hybrid DFT (HSE06) predicts that BaAl2Si2 (I4/mmm) has an electronic density of states near the Fermi level (within about 0.4 eV) of 0.209 states/eV per atom.
HSE12s gives Hf incorporated on the vanadium sublattice (Hf$_{V}$) in intermetallic Ta$_{5}$VSn$_{2}$ (P$\bar{4}$m2, tetragonal) (substitution level 1/4) an electronic density of states near the Fermi level (within about 0.4 eV) of 0.792 states/eV per atom.
r²SCAN+rVV10 gives Ge substituting for Si (next to 5 Si, 1 V and 4 W) in VWSi4 (P4/mmm) (1 in 16) an electronic density of states near the Fermi level (within about 0.4 eV) of 0.292 states/eV per atom.
DFT (PBEsol) predicts that intermetallic CoV (P6$_{3}$/mmc, hexagonal) has an electronic density of states near the Fermi level (within about 0.4 eV) of 1.325 states/eV per atom, a spin polarisation in the vicinity of the Fermi level of -3.33 % and a maximum local spin moment of 0.218 μ_B.
DFT-LDA predicts that Zr3FeCo2Ga3 (P-62m) has an electronic density of states near the Fermi level (within about 0.4 eV) of 0.793 states/eV per atom, a spin polarisation in the vicinity of the Fermi level of -1.01 % and a maximum local spin moment of 0.505 μ_B.
SCAN gives Zr incorporated on the W sublattice (ZrW) (site 1 of 3) in Nb$_{2}$W$_{5}$C$_{2}$N$_{5}$ (P$\bar{6}$m2, hexagonal) (x_Zr = 6.67%) an electronic density of states near the Fermi level (within about 0.4 eV) of 0.287 states/eV per atom.
v2-sregTM predicts that MoCu5 (R32) has an electronic density of states near the Fermi level (within about 0.4 eV) of 0.680 states/eV per atom, a spin polarisation in the vicinity of the Fermi level of 12.00 % and a maximum local spin moment of 0.899 μ_B.
optPBE-vdW predicts that Sr$_{2}$Zn$_{3}$Ga$_{4}$Si (strontium zinc gallium silicide) (P$\bar{4}$m2, tetragonal) has an electronic density of states near the Fermi level (within about 0.4 eV) of 0.325 states/eV per atom.
r²SCAN+SOC predicts that a neutral vacant Ru site (VRu) (next to 5 Rh and 7 Ru) in intermetallic Ru$_{4}$Rh$_{3}$ (P6$_{3}$/m, hexagonal) (periodic cell with 28 atoms) has an electronic density of states near the Fermi level (within about 0.4 eV) of 1.024 states/eV per atom.
r²SCAN+SOC gives a neutral Sr antisite on the Pt site (SrPt) in intermetallic SrPt$_{2}$Cd$_{4}$ (P4$_{2}$/mnm, tetragonal) (periodic cell with 28 atoms) an electronic density of states near the Fermi level (within about 0.4 eV) of 0.365 states/eV per atom.
DFT (PBEsol) predicts that Hf$_{2}$TiSiGe (Pmc2$_{1}$, orthorhombic) has an electronic density of states near the Fermi level (within about 0.4 eV) of 0.778 states/eV per atom, an isotropic shear modulus μ (Hill approximation) of 100.1 GPa, a Young's modulus (Voigt–Reuss–Hill average) of 245.4 GPa, a highest phonon frequency at q = 0 for the cell used in the calculation of 388.8 cm⁻¹, a mixing enthalpy with respect to P4/mbm Hf$_{2}$TiSi$_{2}$ and P4/mbm Hf$_{2}$TiGe$_{2}$ of 1.280 meV per atom and a Poisson's ratio (Hill) of 0.226.
DFT-LDA predicts that a neutral Mg antisite on the Zn site (MgZn) in intermetallic Mg$_{2}$Rh$_{2}$Zn (P4/mbm, tetragonal) (periodic cell with 40 atoms) has an electronic density of states near the Fermi level (within about 0.4 eV) of 0.538 states/eV per atom.
DFT (PBEsol) gives intermetallic Ti$_{2}$Co$_{3}$IrPt$_{2}$ (C2/m, monoclinic) an electronic density of states near the Fermi level (within about 0.4 eV) of 0.929 states/eV per atom, a spin polarisation in the vicinity of the Fermi level of -30.20 %, an isotropic shear modulus μ (Hill approximation) of 135.7 GPa, a Young's modulus (Voigt–Reuss–Hill average) of 326.6 GPa, a highest phonon frequency at q = 0 for the cell used in the calculation of 290.1 cm⁻¹ and a maximum local spin moment of 0.946 μ_B.
DFT (r2SCAN) predicts that a neutral Zr antisite on the Ge site (ZrGe) in Zr$_{5}$Ge$_{2}$Sb (Fmmm, orthorhombic) (periodic cell with 32 atoms) has an electronic density of states near the Fermi level (within about 0.4 eV) of 0.752 states/eV per atom.
DFT (PBEsol) gives Co incorporated on the Ir sublattice (CoIr) in intermetallic MnIrPtGa (I$\bar{4}$m2, tetragonal) (substitution level 1/8) an electronic density of states near the Fermi level (within about 0.4 eV) of 0.359 states/eV per atom, a total spin magnetic moment of the cell of 0.000 μ_B and a maximum local spin moment of 3.451 μ_B.
r²SCAN-L gives Mo$_{3}$Al$_{2}$C (molybdenum aluminum carbide) (P4$_{1}$32, cubic) an electronic density of states near the Fermi level (within about 0.4 eV) of 0.674 states/eV per atom.
SCAN gives a neutral Se vacancy (6-fold site) in Sc6ZrSe8 (I4/mmm) (30-atom cell) an electronic density of states near the Fermi level (within about 0.4 eV) of 0.565 states/eV per atom.
DFT (r2SCAN) gives a neutral Ni antisite on the Al site (NiAl) (12-fold site) in G-phase Ti$_{6}$Ni$_{7}$Al$_{16}$ (periodic cell with 29 atoms) an electronic density of states near the Fermi level (within about 0.4 eV) of 0.430 states/eV per atom.
hybrid DFT (HSE06) predicts that La incorporated on the Y sublattice (LaY) (next to 7 Pd) in intermetallic Y$_{4}$Pd$_{3}$Cu (Pmm2, orthorhombic) (substitution level 1/16) has an electronic density of states near the Fermi level (within about 0.4 eV) of 0.538 states/eV per atom.
hybrid DFT (HSE06) gives Lu substituting for Sc in ScRh4 (C2/m) (1 in 6) an electronic density of states near the Fermi level (within about 0.4 eV) of 0.659 states/eV per atom.
HSE12s gives W$_{2}$NCl$_{8}$ (P$\bar{1}$, triclinic) an electronic density of states near the Fermi level (within about 0.4 eV) of 0.255 states/eV per atom.
hybrid DFT (HSE06) predicts that LaIrCoSi$_{2}$ (lanthanum iridium cobalt silicide) (I$\bar{4}$m2, tetragonal) has an electronic density of states near the Fermi level (within about 0.4 eV) of 0.274 states/eV per atom.
DFT (r2SCAN) gives a substitutional Zn atom (ZnSn) in alpha-tin (substitution level 1/32) (remark: doubtful) an electronic density of states near the Fermi level (within about 0.4 eV) of 0.254 states/eV per atom.
hybrid DFT (HSE06) gives Ta$_{3}$GaC$_{2}$ (tantalum gallium carbide) (P6$_{3}$/mmc, hexagonal) an electronic density of states near the Fermi level (within about 0.4 eV) of 0.148 states/eV per atom.